Calculated properties

H5O2BF4 (P2_1/c) by r2SCAN+rVV10 => electron effective mass m* 0.60 m₀